Calculated properties

r2SCAN predicts that TiCu4ZnAl2 (space group No. 123) has a volume of 13.1 Å³ per atom.
rigid-ion Morse (force field) predicts that Ba2Sc2O5 (space group No. 123) (at 9 GPa) (remark: without LO-TO splitting) has a top optical phonon of 938 cm⁻¹.
r²SCAN+D4 predicts that In2Al5P7 (space group No. 160) has a mean electron mass of 0.34 electron masses.
PET-OMat-S (machine-learned potential) predicts that AuLi2Zn (space group F-43m) has a bulk modulus of 56 GPa.
MACE-MPA-0 (machine-learned potential) predicts that ZrWV4 (space group No. 216) has a bulk modulus of 194 GPa.
r2SCAN predicts that Ca2AlF8 (space group No. 12) has a shortest distance from F to its first shell of neighbours of 1.779 Å and a longest distance from F to its first shell of neighbours of 2.373 Å.
vdW-DF3-opt2 predicts that Ti4NiZn (space group No. 123) has a volume of 15.1 Å³ per atom.
PBEsol predicts that Hf4Au4InGa3 (space group No. 215) has a lowest optical phonon at the zone centre (negative if imaginary) of 80.83 cm⁻¹.